Relaxed structures from a DFT study of B on C's site next to S on C's site in C (Fd-3m)

They can include metastable forms and reference structures, such as a clean host or a free molecule. Learned potentials proposed many of the starting structures, and made any amorphous part.

A periodic cell (BC254S, charge +1), relaxed in DD-r2SCAN (17.3% exact exchange):
256
Lattice="-7.0916 7.0916 7.0916 7.0916 -7.0916 7.0916 7.0916 7.0916 -7.0916" pbc="T T T"
C 6.203 6.204 -6.203
C 7.086 5.321 -5.317
C 5.317 7.091 -5.317
C 6.201 4.432 -4.431
C 4.432 6.205 -4.432
C 3.546 3.545 -3.545
C 7.085 3.547 -3.544
C 5.316 5.318 -3.545
C 3.546 7.092 -3.546
C 2.661 2.659 -2.658
C 6.201 2.658 -2.658
C 4.431 4.43 -2.661
C 7.968 4.436 -2.656
C 2.662 6.207 -2.661
C 6.202 6.205 -2.66
C 4.432 7.978 -2.662
C 9.72 2.654 -2.627
C 3.546 1.773 -1.772
C 7.087 1.773 -1.771
C 10.628 1.762 -1.751
C 1.778 3.546 -1.769
C 5.317 3.544 -1.773
C 8.846 3.55 -1.756
C 3.546 5.315 -1.776
C 7.086 5.32 -1.771
C 5.317 7.09 -1.776
C 3.543 8.863 -1.778
C 2.66 0.888 -0.885
C 6.203 0.888 -0.886
C 9.74 0.885 -0.873
C 0.899 2.658 -0.872
C 4.431 2.659 -0.886
C 7.968 2.658 -0.877
C 2.661 4.431 -0.886
C 6.202 4.428 -0.887
C 0.886 6.206 -0.886
C 4.432 6.196 -0.895
C 2.655 7.975 -0.895
C 0 -0.001 0.004
C 3.546 0.004 -0.001
C 7.092 0.004 -0.001
C 10.636 -0.003 0.007
C 1.779 1.774 0.008
C 5.317 1.774 0.001
C 8.858 1.772 0.008
C 0.002 3.546 0.007
C 3.546 3.544 0.001
C 7.087 3.545 0.004
C 1.771 5.315 -0.001
C 5.318 5.311 -0.005
C 3.541 7.075 -0.017
C 1.752 8.861 -0.019
C 2.655 -0.88 0.884
C 6.207 -0.877 0.884
C 9.751 -0.887 0.89
C 0.886 0.888 0.889
C 4.431 0.889 0.887
C 7.976 0.888 0.891
C 11.523 0.885 0.89
C -0.887 2.659 0.89
C 2.662 2.659 0.891
C 6.202 2.659 0.889
C 9.749 2.659 0.891
C 0.885 4.431 0.89
C 4.432 4.429 0.886
C 7.977 4.429 0.888
C -0.889 6.207 0.891
C 2.656 6.196 0.885
C 6.206 6.192 0.877
C 4.436 7.947 0.857
C 0.876 7.975 0.884
C 2.625 9.753 0.854
C 0.879 11.527 0.884
C 3.454 8.786 1.683
C 3.543 -1.758 1.772
C 7.107 -1.756 1.769
C 10.638 -1.774 1.775
C 1.77 0.004 1.775
C 5.319 0.006 1.772
C 8.867 0.004 1.774
C -0.001 1.773 1.775
C 3.546 1.774 1.775
C 7.09 1.774 1.775
C 10.637 1.773 1.775
C -1.774 3.545 1.775
C 1.773 3.544 1.775
C 5.318 3.544 1.774
C 8.864 3.544 1.775
C -0.005 5.315 1.774
C 3.545 5.313 1.773
C 7.094 5.313 1.773
C -1.775 7.092 1.775
C 1.755 7.075 1.769
C 5.328 7.07 1.765
C -0.007 8.863 1.772
C -1.776 10.636 1.775
C 1.757 10.639 1.772
C 9.753 -2.659 2.661
C 2.625 -2.626 2.658
C 6.236 -2.63 2.665
C 0.876 -0.877 2.66
C 4.431 -0.877 2.66
C 7.986 -0.878 2.661
C -0.889 0.888 2.66
C 2.658 0.889 2.66
C 6.204 0.889 2.661
C 9.752 0.888 2.66
C -2.66 2.659 2.66
C 0.885 2.659 2.66
C 4.432 2.659 2.661
C 7.977 2.659 2.66
C -0.889 4.43 2.66
C 2.658 4.429 2.661
C 6.205 4.429 2.66
C -2.66 6.205 2.66
C 0.877 6.196 2.661
C 4.432 6.197 2.66
C 2.629 7.946 2.665
C -0.89 7.978 2.661
C -2.66 9.75 2.661
C 0.876 9.751 2.66
C 5.319 -1.759 3.548
C 8.871 -1.768 3.547
C -0.006 0.004 3.546
C 3.543 0.006 3.548
C 7.092 0.004 3.546
C -1.774 1.773 3.545
C 1.772 1.774 3.546
C 5.317 1.774 3.546
C 8.864 1.773 3.545
C -3.545 3.544 3.545
C -0.002 3.544 3.545
C 3.546 3.544 3.546
C 7.091 3.544 3.546
C -1.774 5.318 3.545
C 1.767 5.311 3.547
C 5.319 5.314 3.548
C -3.545 7.091 3.546
C -0.005 7.09 3.546
C -1.775 8.865 3.546
C 1.758 8.863 3.548
C 3.454 -3.456 3.625
C 7.112 -3.537 3.557
C 1.752 -1.753 3.55
C 3.536 7.07 3.557
C 7.99 -2.65 4.434
C 2.655 -0.877 4.436
C 6.208 -0.88 4.437
C 0.885 0.888 4.431
C 4.432 0.889 4.433
C 7.977 0.888 4.431
C -0.887 2.658 4.43
C 2.66 2.659 4.431
C 6.202 2.659 4.431
C 9.75 2.659 4.43
C -2.66 4.432 4.43
C 0.884 4.428 4.431
C 4.431 4.429 4.434
C 7.978 4.43 4.431
C -4.431 6.204 4.431
C -0.889 6.205 4.431
C 2.649 6.192 4.435
C 6.207 6.197 4.435
C -2.66 7.98 4.431
C 0.879 7.974 4.437
C 6.253 -4.401 4.482
C 4.436 -2.63 4.464
C 4.4 7.929 4.482
C 7.113 -5.314 5.342
C 5.328 -3.537 5.341
C 3.541 -1.756 5.336
C 7.093 -1.77 5.322
C 1.771 0.004 5.321
C 5.317 0.004 5.321
C 8.862 -0.001 5.315
C 0.001 1.773 5.315
C 3.546 1.774 5.318
C 7.086 1.773 5.315
C -1.772 3.547 5.313
C 1.775 3.545 5.315
C 5.317 3.544 5.319
C 8.862 3.545 5.315
C -3.546 5.321 5.315
C 0 5.32 5.315
C 3.544 5.313 5.322
C 7.092 5.315 5.32
C -5.316 7.09 5.32
C -1.774 7.096 5.315
C 1.769 7.089 5.322
C 5.313 7.069 5.342
C 6.207 -6.208 6.213
C 4.432 -4.433 6.214
C 2.656 -2.657 6.215
C 6.206 -2.65 6.219
C 0.886 -0.887 6.205
C 4.432 -0.878 6.215
C -0.884 0.883 6.199
C 2.662 0.888 6.204
C 6.202 0.888 6.205
C -2.66 2.659 6.196
C 0.894 2.658 6.197
C 4.432 2.659 6.206
C 7.968 2.659 6.196
C -4.437 4.435 6.199
C -0.884 4.436 6.196
C 2.66 4.429 6.206
C 6.203 4.43 6.207
C -6.207 6.205 6.205
C -2.66 6.215 6.196
C 0.885 6.205 6.206
C 4.432 6.191 6.22
C 5.319 -5.32 7.097
C 3.545 -3.546 7.098
C 1.771 -1.772 7.096
C 5.318 -1.768 7.1
C 0.002 -0.003 7.089
C 3.546 0.004 7.096
C 7.086 -0.001 7.091
C -1.772 1.771 7.078
C 1.78 1.772 7.087
C 5.316 1.773 7.092
C -3.549 3.548 7.077
C 0.016 3.55 7.075
C 3.546 3.544 7.093
C 7.086 3.545 7.09
C -5.321 5.32 7.091
C -1.77 5.338 7.072
C 1.776 5.32 7.091
C 5.316 5.311 7.1
C -0.856 2.654 7.949
C -2.662 4.466 7.945
C 4.432 -2.659 7.982
C 2.661 -0.887 7.98
C 0.898 0.885 7.969
C 4.431 0.888 7.981
C 2.662 2.659 7.978
C 6.201 2.659 7.978
C 0.894 4.435 7.976
C 4.432 4.428 7.982
C -1.695 3.636 8.775
C 3.546 -1.774 8.867
C 1.778 -0.003 8.865
C 0.02 1.762 8.856
C 3.546 1.773 8.866
C 1.777 3.546 8.865
C -0.839 0.838 9.72
C 2.662 -2.663 9.752
C 0.899 -0.901 9.752
C 2.661 0.885 9.752
S -2.653 2.652 9.759
C 0.894 2.659 9.752
C 1.779 -1.78 10.637
C 0.022 -0.023 10.633
C 1.777 1.771 10.64
B -1.66 1.659 10.752
C 0.893 0.884 11.527

A periodic cell (BC254S, net moment 1 μB), relaxed in DD-r2SCAN (17.3% exact exchange):
256
Lattice="-7.0916 7.0916 7.0916 7.0916 -7.0916 7.0916 7.0916 7.0916 -7.0916" pbc="T T T"
C 6.203 6.204 -6.204
C 7.086 5.322 -5.318
C 5.318 7.093 -5.318
C 6.201 4.433 -4.432
C 4.433 6.207 -4.432
C 3.548 3.545 -3.546
C 7.084 3.547 -3.545
C 5.317 5.32 -3.545
C 3.549 7.095 -3.545
C 2.663 2.659 -2.659
C 6.201 2.659 -2.66
C 9.731 2.658 -2.651
C 4.432 4.43 -2.661
C 7.969 4.437 -2.659
C 2.664 6.207 -2.661
C 6.202 6.208 -2.658
C 4.432 7.979 -2.658
C 2.66 9.75 -2.658
C 3.547 1.773 -1.773
C 7.087 1.774 -1.772
C 10.632 1.764 -1.766
C 1.779 3.546 -1.77
C 5.317 3.544 -1.774
C 8.852 3.547 -1.767
C 3.547 5.314 -1.777
C 7.087 5.321 -1.772
C 5.316 7.092 -1.771
C 3.544 8.863 -1.772
C 1.773 10.634 -1.772
C 2.662 0.887 -0.885
C 6.204 0.89 -0.888
C 9.744 0.888 -0.881
C 0.9 2.656 -0.874
C 4.432 2.659 -0.886
C 7.972 2.66 -0.883
C 2.661 4.429 -0.887
C 6.203 4.429 -0.888
C 4.43 6.194 -0.893
C 2.653 7.972 -0.893
C 0.001 -0.001 0.002
C 3.547 0.005 -0.001
C 7.096 0.008 -0.002
C 10.639 -0.001 0.002
C 1.78 1.774 0.007
C 5.319 1.775 0
C 8.862 1.774 0.003
C 0 3.543 0.002
C 3.547 3.544 0.001
C 7.089 3.545 0.001
C 1.768 5.311 -0.001
C 5.318 5.311 -0.004
C 3.537 7.067 -0.016
C 1.747 8.858 -0.018
C 2.657 -0.879 0.885
C 6.215 -0.87 0.883
C 9.756 -0.882 0.887
C 0.887 0.888 0.888
C 4.433 0.891 0.886
C 7.981 0.892 0.888
C 11.525 0.887 0.886
C -0.888 2.658 0.886
C 2.662 2.658 0.89
C 6.205 2.66 0.887
C 9.752 2.66 0.886
C 0.882 4.426 0.887
C 4.432 4.428 0.886
C 7.979 4.43 0.886
C 2.649 6.189 0.885
C 6.203 6.194 0.881
C 4.412 7.945 0.869
C 0.869 7.967 0.883
C 2.613 9.738 0.865
C 0.878 11.526 0.885
C 3.398 8.753 1.704
C 3.545 -1.754 1.772
C 10.64 -1.771 1.774
C 7.126 -1.738 1.773
C 1.77 0.005 1.774
C 5.322 0.009 1.772
C 8.875 0.011 1.774
C -0.002 1.773 1.773
C 3.547 1.775 1.775
C 7.093 1.776 1.774
C 10.64 1.775 1.773
C 1.771 3.542 1.774
C 5.319 3.544 1.773
C 8.867 3.544 1.773
C -0.012 5.307 1.774
C 3.542 5.31 1.773
C 7.095 5.312 1.772
C 1.737 7.056 1.773
C 5.324 7.072 1.771
C -0.01 8.86 1.772
C -1.775 10.636 1.775
C 1.754 10.637 1.772
C 9.756 -2.656 2.66
C 2.628 -2.628 2.657
C 6.254 -2.601 2.661
C 0.875 -0.875 2.66
C 4.434 -0.874 2.659
C 7.998 -0.867 2.659
C -0.89 0.889 2.66
C 2.658 0.89 2.66
C 6.207 0.892 2.659
C 9.757 0.892 2.659
C -2.659 2.658 2.66
C 0.884 2.658 2.66
C 4.433 2.659 2.66
C 7.98 2.66 2.66
C -0.893 4.426 2.659
C 2.656 4.426 2.66
C 6.207 4.429 2.659
C -2.661 6.203 2.66
C 0.866 6.185 2.659
C 4.429 6.194 2.661
C 2.6 7.929 2.661
C -0.892 7.975 2.659
C -2.66 9.75 2.66
C 0.874 9.749 2.659
C 1.752 -1.752 3.544
C 5.325 -1.754 3.545
C 8.876 -1.764 3.546
C -0.007 0.006 3.547
C 3.544 0.007 3.547
C 7.096 0.008 3.545
C -1.774 1.774 3.547
C 1.771 1.774 3.547
C 5.318 1.775 3.545
C 8.866 1.775 3.546
C -3.543 3.542 3.546
C -0.004 3.542 3.547
C 3.546 3.543 3.545
C 7.093 3.544 3.546
C -1.775 5.316 3.546
C 1.764 5.307 3.546
C 5.32 5.312 3.547
C -3.545 7.09 3.546
C -0.008 7.086 3.545
C -1.775 8.864 3.545
C 1.753 8.858 3.545
C 3.461 -3.461 3.588
C 7.117 -3.531 3.555
C 3.531 7.066 3.555
C 4.433 -2.64 4.44
C 7.993 -2.649 4.433
C 2.654 -0.878 4.432
C 6.208 -0.878 4.435
C 0.883 0.889 4.434
C 4.432 0.89 4.432
C 7.978 0.889 4.431
C -0.888 2.659 4.434
C 2.661 2.659 4.43
C 6.203 2.659 4.43
C -2.659 4.431 4.433
C 0.884 4.427 4.431
C 4.432 4.428 4.433
C 7.981 4.428 4.433
C -4.429 6.201 4.433
C -0.89 6.205 4.431
C 2.648 6.19 4.433
C 6.21 6.194 4.434
C -2.66 7.98 4.43
C 0.877 7.974 4.435
C 6.254 -4.406 4.475
C 4.405 7.929 4.475
C 7.116 -5.314 5.337
C 5.327 -3.541 5.326
C 3.544 -1.761 5.325
C 7.093 -1.77 5.319
C 1.771 0.004 5.32
C 5.318 0.004 5.319
C 8.862 -0.002 5.315
C -0.001 1.775 5.321
C 3.547 1.774 5.318
C 7.086 1.773 5.314
C -1.772 3.547 5.32
C 1.777 3.544 5.315
C 5.318 3.544 5.319
C -3.543 5.319 5.319
C 0.001 5.32 5.315
C 3.545 5.312 5.321
C 7.093 5.313 5.32
C -5.314 7.089 5.32
C -1.774 7.097 5.314
C 1.77 7.09 5.319
C 5.313 7.067 5.337
C 6.208 -6.209 6.209
C 4.433 -4.433 6.204
C 2.658 -2.658 6.206
C 6.203 -2.653 6.211
C 0.885 -0.885 6.205
C 4.431 -0.881 6.209
C 7.976 -0.888 6.205
C -0.889 0.889 6.211
C 2.662 0.888 6.204
C 6.201 0.887 6.204
C -2.661 2.66 6.207
C 0.897 2.661 6.198
C 4.432 2.659 6.205
C 7.966 2.656 6.197
C -4.432 4.432 6.209
C -0.881 4.438 6.199
C 2.662 4.43 6.205
C 6.204 4.429 6.207
C -6.205 6.204 6.206
C -2.657 6.216 6.197
C 0.887 6.207 6.205
C 4.435 6.191 6.217
C 5.32 -5.32 7.091
C 3.546 -3.546 7.091
C 1.772 -1.773 7.092
C 5.317 -1.771 7.095
C -0.001 0 7.093
C 3.546 0.002 7.092
C 7.083 -0.004 7.089
C -1.782 1.781 7.1
C 1.78 1.773 7.088
C 5.316 1.772 7.092
C -3.544 3.543 7.094
C 3.547 3.544 7.093
C 7.086 3.544 7.09
C 0.024 3.555 7.076
C -5.32 5.319 7.093
C -1.767 5.344 7.074
C 1.78 5.323 7.09
C 5.317 5.311 7.099
C 4.431 -2.661 7.978
C 2.662 -0.888 7.978
C 6.199 -0.89 7.979
C 0.897 0.888 7.972
C 4.431 0.886 7.979
C -0.854 2.679 7.961
C 2.663 2.659 7.978
C 6.2 2.658 7.978
C 0.902 4.442 7.976
C 4.433 4.429 7.982
C -2.647 4.478 7.956
C -1.661 3.693 8.795
C 5.316 -3.549 8.865
C 3.547 -1.776 8.865
C 1.779 -0.004 8.864
C 5.315 -0.002 8.865
C 0.019 1.768 8.862
C 3.547 1.772 8.865
C 1.781 3.549 8.865
C -0.829 0.828 9.73
S -2.598 2.597 9.674
C 2.665 -2.666 9.752
C 0.906 -0.906 9.753
C 2.662 0.884 9.751
C 0.897 2.662 9.753
C 1.784 -1.785 10.637
C 0.032 -0.032 10.63
C 1.779 1.771 10.639
B -1.656 1.656 10.742
C 0.897 0.881 11.525

A periodic cell (BC254S, charge -1), relaxed in DD-r2SCAN (17.3% exact exchange):
256
Lattice="-7.0916 7.0916 7.0916 7.0916 -7.0916 7.0916 7.0916 7.0916 -7.0916" pbc="T T T"
C 6.195 7.967 -4.45
C 7.945 6.168 -4.423
C 7.086 7.082 -3.557
C 5.314 8.862 -3.557
C 3.547 3.548 -3.546
C 5.314 5.314 -3.547
C 8.855 5.305 -3.547
C 2.671 2.672 -2.658
C 6.211 2.659 -2.659
C 4.437 4.438 -2.659
C 7.981 4.424 -2.657
C 2.66 6.212 -2.66
C 6.201 6.209 -2.663
C 4.431 7.979 -2.665
C 3.581 1.794 -1.781
C 7.095 1.773 -1.772
C 8.864 3.543 -1.771
C 1.792 3.586 -1.786
C 5.336 3.558 -1.774
C 3.558 5.337 -1.775
C 7.098 5.323 -1.777
C 1.774 7.096 -1.773
C 5.322 7.097 -1.776
C 3.547 8.864 -1.777
C 2.71 0.941 -0.884
C 6.212 0.888 -0.887
C 0.943 2.725 -0.891
C 4.465 2.687 -0.886
C 7.981 2.66 -0.885
C 11.516 2.655 -0.885
C 6.22 4.446 -0.888
C 2.688 4.467 -0.889
C 0.889 6.212 -0.886
C 4.445 6.221 -0.888
C 2.662 7.981 -0.887
C 2.653 11.512 -0.891
C 3.568 0.006 -0.003
C 5.334 1.783 0
C 8.862 1.772 0.001
C 12.388 1.757 -0.001
C 1.98 2.01 -0.033
C 10.632 3.548 -0.001
C 0.015 3.567 -0.001
C 3.62 3.62 0.006
C 7.1 3.553 0
C 1.785 5.336 -0.002
C 5.347 5.347 0.001
C 0 7.094 0.001
C 3.553 7.1 0
C 1.774 8.863 0
C 3.549 10.631 -0.002
C 1.766 12.388 -0.003
S 0.903 0.87 0.666
C 4.448 0.897 0.888
C 7.978 0.886 0.885
C 11.504 0.875 0.887
C 6.217 2.668 0.886
C 9.747 2.661 0.887
C 2.765 2.77 0.891
C 7.982 4.438 0.888
C 0.897 4.451 0.887
C 4.478 4.478 0.885
C 2.667 6.217 0.886
C 6.221 6.221 0.888
C 0.887 7.978 0.885
C 4.438 7.982 0.888
C 2.662 9.748 0.887
C 0.876 11.508 0.888
B 1.847 -0.075 1.803
C 5.325 0.001 1.772
C 8.859 -0.002 1.771
C 12.376 -0.027 1.769
C -0.055 1.827 1.766
C 3.585 1.805 1.779
C 7.096 1.774 1.772
C 10.629 1.771 1.771
C 8.864 3.549 1.775
C 1.799 3.58 1.769
C 5.34 3.563 1.774
C 0.001 5.327 1.771
C 3.56 5.337 1.773
C 7.099 5.327 1.778
C 1.774 7.096 1.771
C 5.326 7.098 1.778
C -0.002 8.86 1.772
C 3.55 8.864 1.775
C 1.771 10.63 1.772
C -0.033 12.371 1.779
C 0.897 2.669 2.642
C 6.208 -2.666 2.665
C 4.438 -0.89 2.654
C 7.977 -0.885 2.657
C 11.505 -0.896 2.663
C 2.695 0.919 2.669
C 6.209 0.887 2.659
C 9.746 0.885 2.658
C 4.456 2.674 2.661
C 7.979 2.658 2.658
C 11.518 2.662 2.653
C -0.889 4.437 2.653
C 6.214 4.437 2.661
C 2.668 4.451 2.663
C -2.665 6.207 2.665
C 0.887 6.21 2.658
C 4.435 6.212 2.661
C -0.886 7.977 2.658
C 2.657 7.979 2.657
C 0.886 9.746 2.659
C -0.902 11.5 2.661
C 2.662 11.518 2.654
C 5.321 -1.775 3.546
C 8.863 -1.766 3.542
C 3.559 0.009 3.545
C 7.092 0 3.545
C 10.63 -0.001 3.545
C 1.782 1.778 3.535
C 5.327 1.774 3.547
C 8.863 1.771 3.544
C 7.094 3.541 3.544
C 0.002 3.55 3.535
C 3.55 3.55 3.544
C -1.775 5.32 3.545
C 1.773 5.325 3.545
C 5.316 5.317 3.545
C 0.001 7.092 3.544
C 3.538 7.093 3.542
C -1.769 8.862 3.544
C 1.772 8.863 3.545
C -0.002 10.628 3.547
C 3.547 10.635 3.546
C 7.096 -3.55 3.558
C -3.55 7.095 3.559
C 7.09 7.091 3.563
C 4.434 -2.661 4.433
C 7.985 -2.644 4.427
C 2.659 -0.886 4.422
C 6.206 -0.885 4.432
C 0.887 0.885 4.417
C 4.44 0.883 4.434
C 7.978 0.886 4.432
C -0.885 2.657 4.421
C 2.655 2.663 4.429
C 6.205 2.653 4.432
C 9.75 2.656 4.429
C -2.661 4.434 4.432
C 0.885 4.432 4.427
C 4.426 4.427 4.433
C 7.971 4.419 4.43
C -0.884 6.206 4.429
C 2.651 6.204 4.431
C 6.192 6.193 4.434
C -2.646 7.984 4.43
C 0.886 7.978 4.432
C 4.416 7.971 4.427
C 2.658 9.749 4.432
C 6.213 -4.441 4.458
C -4.441 6.213 4.457
C 5.321 -3.549 5.326
C 3.545 -1.772 5.315
C 7.094 -1.766 5.318
C 1.773 -0.001 5.309
C 5.321 0 5.32
C 0.001 1.771 5.309
C 3.541 1.766 5.314
C 7.091 1.769 5.32
C -1.772 3.545 5.314
C 1.766 3.542 5.316
C 5.306 3.528 5.317
C 8.863 3.537 5.315
C -3.548 5.321 5.325
C 0 5.317 5.315
C 3.526 5.306 5.316
C 7.07 5.283 5.311
C -1.764 7.092 5.315
C 1.768 7.09 5.318
C 5.278 7.072 5.305
C 3.539 8.862 5.318
C 7.111 -5.339 5.367
C -5.341 7.114 5.37
C 2.658 -2.658 6.204
C 6.209 -2.652 6.206
C 0.89 -0.882 6.2
C 4.431 -0.886 6.204
C -0.882 0.89 6.201
C 2.655 0.882 6.2
C 6.204 0.883 6.207
C 4.418 2.644 6.203
C -2.657 2.657 6.202
C 0.883 2.654 6.201
C 7.976 2.652 6.205
C -0.885 4.429 6.202
C 2.643 4.419 6.204
C 6.177 4.399 6.205
C -2.649 6.211 6.201
C 0.883 6.202 6.204
C 4.397 6.176 6.203
C 7.923 6.154 6.208
C 6.139 7.921 6.201
C 2.652 7.975 6.205
C 1.774 -1.769 7.091
C 5.316 -1.769 7.091
C 0.008 0.007 7.091
C 3.542 -0.002 7.091
C -1.768 1.773 7.09
C 1.765 1.765 7.091
C 5.311 1.764 7.092
C -0.001 3.54 7.09
C 3.517 3.517 7.093
C 7.081 3.53 7.092
C 5.244 5.244 7.097
C -1.768 5.315 7.09
C 1.764 5.311 7.092
C 6.854 6.884 7.058
C 0.001 7.09 7.091
C 3.528 7.079 7.09
C -4.386 6.158 7.945
C 6.183 -4.411 7.965
C 4.422 -2.65 7.977
C 2.656 -0.884 7.981
C 6.203 -0.883 7.979
C 0.887 0.885 7.981
C 4.426 0.882 7.98
C 2.643 2.643 7.979
C 6.196 2.647 7.978
C -0.881 2.653 7.981
C -2.643 4.415 7.979
C 0.882 4.426 7.98
C 4.386 4.386 7.976
C 6.094 6.098 7.983
C -0.884 6.202 7.978
C 2.647 6.197 7.978
C -3.523 5.295 8.849
C 5.303 -3.531 8.855
C 3.539 -1.767 8.867
C 1.771 0.001 8.872
C 5.315 0 8.867
C 0.003 1.769 8.872
C 3.537 1.765 8.87
C -1.763 3.535 8.866
C 1.766 3.538 8.869
C 5.301 3.524 8.866
C 0 5.314 8.867
C 3.527 5.304 8.864
C 2.656 -2.655 9.757
C 0.888 -0.883 9.762
C -0.883 0.887 9.762
C 2.655 0.885 9.762
C 4.427 2.65 9.752
C -2.654 2.656 9.757
C 0.886 2.655 9.762
C 2.651 4.429 9.752
C 3.543 -3.545 10.637
C -1.77 1.768 10.65
C 1.769 -1.769 10.651
C 1.773 1.774 10.655
C 0.886 0.887 11.554
